{"compound": "Sc1 Zn1 Zr2", "space_group": "P4mm", "system": "in the unit cell of MgScZr2", "method": "MS0", "density of states within about 0.2 eV of the Fermi level [states/eV per atom]": 1.183, "mean Fermi velocity [10⁵ m/s]": 2.022}
{"compound": "Hf1 O3 Zn1", "space_group": "R3c", "method": "DD-r²SCANH", "computed smallest direct gap [eV]": 6.350}
{"compound": "zinc blende MgSe", "system": "(001) in-plane biaxial strain of +0.8%", "method": "PBEsol on HSE06 bands with spin–orbit coupling", "electron mobility at 300 K (mean over directions) [cm²/(V s)]": 315.9, "electron mobility at 300 K (in the strained plane, on average) [cm²/(V s)]": 315.5, "electron mobility at 300 K (normal to the strained plane) [cm²/(V s)]": 316.7, "hole mobility at 300 K (mean over directions) [cm²/(V s)]": 16.25, "hole mobility at 300 K (in the strained plane, on average) [cm²/(V s)]": 15.09, "hole mobility at 300 K (normal to the strained plane) [cm²/(V s)]": 18.58}
{"compound": "Cu2 Ir1", "space_group": "C2/m", "method": "GGA-PBEsol", "density of states within about 0.2 eV of the Fermi level [states/eV per atom]": 1.177, "shear modulus (Hill average) [GPa]": 69.61, "Young's modulus (Hill average) [GPa]": 189.4, "Poisson's ratio (Hill average)": 0.361, "longitudinal speed of sound in a polycrystal [km/s]": 4.734, "transverse speed of sound in a polycrystal [km/s]": 2.210}
{"compound": "Br1 Cl2 Sc1", "space_group": "C2/m", "method": "PET-OMAD-S+D3(BJ) (machine-learned potential)", "formation energy [eV per atom]": -2.17}
{"compound": "N4IBr3Cl4", "space_group": "P-1", "method": "r²SCAN+D3(BJ)", "mean distance from I to its 2 nearest neighbours [Å]": 2.556}
{"compound": "Cs2 F1 I3 V1", "space_group": "Immm", "system": "+3% strain applied along the [010] axis", "method": "MS1", "net magnetic moment [μB per atom]": 0.43}
{"compound": "Bi1 Cs1 K1 Sc1 Te4", "space_group": "P2/m", "method": "DFT-LDA", "computed band gap [eV]": 1.31}
{"compound": "Cs1 K3 Se4 Zn2", "space_group": "Cm", "method": "GGA-PBEsol", "remark": "doubtful", "hole mass (harmonic mean over directions) [m_e]": 1.457}
{"compound": "Mg1 Na2 Sn1 Te4", "space_group": "I-4", "method": "rev-vdW-DF2", "volume [Å³ per atom]": 36.8}
{"compound": "C4 Nb2 Ta1 W1", "space_group": "Cm", "method": "SOGGA11", "formation energy [eV per atom]": -0.41}
{"compound": "C1 Si1 W2", "space_group": "Pmc21", "method": "GGA-PBEsol", "density of states within about 0.2 eV of the Fermi level [states/eV per atom]": 0.406}
{"compound": "Al1 Cd1 Pt2", "space_group": "P4/mmm", "method": "PBEsol+SOC", "formation energy [eV per atom]": -0.70}
{"compound": "Cs1 S2 V1", "space_group": "C2/c", "system": "-3% strain applied along the [010] axis", "method": "SevenNet-l3i5 (machine-learned potential)", "lowest optical phonon at the zone centre (negative if imaginary) [cm⁻¹]": 35.28}
{"compound": "TiMoSi", "space_group": "P4/nmm", "method": "HSE06 hybrid DFT", "computed band gap [eV]": 0.00}
{"compound": "Al4 In1 N5", "space_group": "Imm2", "method": "PET-MAD-S 1.6 (machine-learned potential)", "lowest optical phonon at the zone centre (negative if imaginary) [cm⁻¹]": 128.9, "mean lattice thermal conductivity at 300 K [W/(m K)]": 76.08, "mean lattice thermal conductivity at 300 K with a single isotope of each element [W/(m K)]": 76.36}